First-principles data

Within MACE-MPA-0 (machine-learned potential), Pb2ZrHfO6 [R3m] is found to have a lowest optical phonon frequency at Γ (imaginary shown as negative) of -57.46 cm^-1.
TiZrSnSrO6 [#216] was studied in DFT (PBE), where its calculated E_gap equals 2.34 eV.